Simulation summary

1. ordered Ga₀.₂Al₀.₈P₀.₈As₀.₂(100) surface in Imm2, No. 44, 3.9 Å film: N12-SX E_vac − E_CBM 3.35 eV
2. ordered CdS₀.₄Te₀.₆(100) surface in Imm2, No. 44, 6.6 Å film: DFT-LDA E_vac − E_CBM 4.14 eV